First-principles data

[HSE06 ΔSCF on r²SCAN+rVV10 geometries] hydroxylated (1-102) surface of α-Al2O3 with OH coverages of 4.1 nm⁻² (terminal) and 4.1 nm⁻² (bridging), Si atom (in Cl3Si; bonded to 3 Cl, and to O of the surface) of reacted SiCl4 (split into Cl3Si (on O) and Cl (on Al)), surface coverage 0.82 nm⁻² (remark: its lab check passed, but had no case like this; other products may be lower): core-level Si 2p3/2 binding energy (from the vacuum level of the adsorbate-free surface, calibrated to one measured line) = 109.54 eV
[r²SCAN ΔSCF on r²SCAN+rVV10 geometries] bare Si(111), with adatoms and rest atoms (2×2), surface Si atom (bonded to 4 Si; 1.1 Å below the adsorbate-free surface's top heavy atom; one of 2 alike) beside reacted AlMe2Cl (split into CH3AlCl (on Si) and CH3 (on Si)), surface coverage 0.65 nm⁻² (remark: its lab check passed, but had no case like this; the real surface's full reconstruction is left out; other products may be lower): core-level Si 2p3/2 binding energy (from the vacuum level of the adsorbate-free surface, calibrated to one measured line) = 104.13 eV, core-level Si 2p3/2 binding-energy shift (relative to the substrate's own line) = 0.05 eV, initial-state part of the Si 2p3/2 shift (relative to the substrate's own line) = 0.05 eV, final-state (screening) part of the Si 2p3/2 shift (relative to the substrate's own line) = 0.00 eV
[PBEsol ΔSCF on r²SCAN+rVV10 geometries] clean (010)-oriented NiSi surface (Pnma convention, b shorter than a and c), surface Si atom (bonded to H, 4 Ni and Si; 0.2 Å above the adsorbate-free surface's top heavy atom) beside reacted BuSH (split into C4H9S (on Si) and H (on Si)), surface coverage 0.89 nm⁻² (remark: its lab check passed, but had no case like this; the thin slab distorts; the surface is metastable, as it has a lower form; other products may be lower): core-level Si 2p3/2 binding energy (from the Fermi level, calibrated to one measured line) = 99.34 eV, core-level Si 2p3/2 binding-energy shift (relative to the substrate's own line) = -0.43 eV
[PBEsol ΔSCF on r²SCAN+rVV10 geometries] clean monoclinic HfO2(-111) slab, Si atom (bonded to H and 3 C) of intact adsorbed SiHMe3, surface coverage 0.76 nm⁻² (remark: its lab check passed, but had no case like this): core-level Si 2p3/2 binding energy (from the vacuum level of the adsorbate-free surface, calibrated to one measured line) = 105.98 eV
[r²SCAN ΔSCF on r²SCAN+rVV10 geometries] pristine tantalum (110) substrate, Si atom (in C3H9Si; bonded to 3 C, and to 3 Ta of the surface) of the adsorbed product of the step SiHMe3 → SiMe3* + H*, surface coverage 0.81 nm⁻² (remark: its lab check passed, but had no case like this; the product may have lower forms): core-level Si 2p3/2 binding energy (from the Fermi level, calibrated to one measured line) = 99.79 eV
[r²SCAN ΔSCF on r²SCAN+rVV10 geometries] bare β-Si3N4 (0001) surface, Si atom (in H6NSi3; bonded to 2 H and N, and to N of the surface; Si-N 1.76 Å, Si-surface N 1.78 Å; one of 2 alike) of reacted trisilylamine (split into H6NSi3 (on N and Si) and 3 × H (on Si)), surface coverage 0.67 nm⁻² (remark: its lab check passed, but had no case like this; the surface is metastable, as it has a lower form; other products may be lower): core-level Si 2p3/2 binding energy (from the vacuum level of the adsorbate-free surface, calibrated to one measured line) = 107.43 eV, core-level Si 2p3/2 binding-energy shift (relative to the substrate's own line) = 0.62 eV, initial-state part of the Si 2p3/2 shift (relative to the substrate's own line) = 0.39 eV, final-state (screening) part of the Si 2p3/2 shift (relative to the substrate's own line) = 0.23 eV
[HSE06 ΔSCF on r²SCAN+rVV10 geometries] hydroxylated monoclinic ZrO2(-111), with 4.5 bridging OH per nm², Si atom (bonded to H and 3 Cl, and to 2 O of the surface) of intact adsorbed SiHCl3, coverage 0.75 per nm² (remark: its lab check passed, but had no case like this; at best metastable, as a reacted form is lower; a bond of the surface opens): core-level Si 2p3/2 binding energy (from the vacuum level of the adsorbate-free surface, calibrated to one measured line) = 106.95 eV
[PBEsol ΔSCF on r²SCAN+rVV10 geometries] bare, unpassivated (001) surface of the C54 polymorph of TiSi2, surface Si atom (bonded to Si and 4 Ti, and to Hf of the adsorbate; 0.2 Å below the adsorbate-free surface's top heavy atom) beside intact adsorbed HfCp(NMe2)3, surface coverage 0.64 nm⁻² (remark: its lab check passed, but had no case like this; the thin slab distorts; the surface is metastable, as it has a lower form; partly dissociated, with a bond stretched by over 18%; at best metastable, as a reacted form is lower): core-level Si 2p3/2 binding energy (from the Fermi level, calibrated to one measured line) = 99.28 eV, core-level Si 2p3/2 binding-energy shift (relative to the substrate's own line) = 0.12 eV
[r²SCAN ΔSCF on r²SCAN+rVV10 geometries] amorphous SiO2 with 2.1 OSiMe3 and 2.1 OH per nm², surface Si atom (bonded to O and 2 C, and to C of the adsorbate; 1.1 Å below the adsorbate-free surface's top heavy atom) beside reacted 3-hexyne (turned into C7H13 (with CH3 from the slab, on Si)), coverage 0.69 per nm² (remark: its lab check passed, but had no case like this; one small patch, and a learned potential made the glass; the surface is metastable, as it has a lower form; other products may be lower): core-level Si 2p3/2 binding energy (from the vacuum level of the adsorbate-free surface, calibrated to one measured line) = 105.56 eV, core-level Si 2p3/2 binding-energy shift (relative to the substrate's own line) = -2.82 eV, initial-state part of the Si 2p3/2 shift (relative to the substrate's own line) = -2.31 eV, final-state (screening) part of the Si 2p3/2 shift (relative to the substrate's own line) = -0.51 eV
[r²SCAN ΔSCF on r²SCAN+rVV10 geometries] clean Si0.5Ge0.5(100)-p(2×2) with buckled dimers, Si atom (in SiH3; bonded to 3 H, and to Ge of the surface) of reacted trisilylamine (split into SiH3 (on Ge) and H6NSi2 (on Si)), surface coverage 0.82 nm⁻² (remark: its lab check passed, but had no case like this; one random arrangement of the alloy; other products may be lower): core-level Si 2p3/2 binding energy (from the vacuum level of the adsorbate-free surface, calibrated to one measured line) = 105.11 eV, core-level Si 2p3/2 binding-energy shift (relative to the substrate's own line) = 0.90 eV, initial-state part of the Si 2p3/2 shift (relative to the substrate's own line) = -0.25 eV, final-state (screening) part of the Si 2p3/2 shift (relative to the substrate's own line) = 1.15 eV
[HSE06 ΔSCF on r²SCAN+rVV10 geometries] wurtzite ZnO(10-10) hydroxylated to 3.0 terminal and 3.0 bridging OH plus 3.0 adsorbed H2O per nm², Si atom (in C4H13N2Si; bonded to H and 2 N, and to O of the surface) of the adsorbed product of the step O-H* + SiH(NMe2)3 → O-SiH(NMe2)2* + HNMe2, surface coverage 0.75 nm⁻² (remark: its lab check passed, but had no case like this; the product may have lower forms): core-level Si 2p3/2 binding energy (from the vacuum level of the adsorbate-free surface, calibrated to one measured line) = 105.82 eV
[PBEsol ΔSCF on r²SCAN+rVV10 geometries] pristine copper (110) substrate, Si atom (in ClH2Si; bonded to 2 H and Cl, and to 5 Cu of the surface) of the adsorbed product of the step SiH2Cl2 → SiH2Cl* + Cl*, surface coverage 0.93 nm⁻² (remark: its lab check passed, but had no case like this; the product may have lower forms): core-level Si 2p3/2 binding energy (from the Fermi level, calibrated to one measured line) = 100.70 eV
[PBEsol ΔSCF on r²SCAN+rVV10 geometries] bare zinc-blende ZnS(110), Si atom (bonded to 3 C and Cl) of intact adsorbed SiMe3Cl, coverage 0.82 per nm² (remark: its lab check passed, but had no case like this): core-level Si 2p3/2 binding energy (from the vacuum level of the adsorbate-free surface, calibrated to one measured line) = 106.82 eV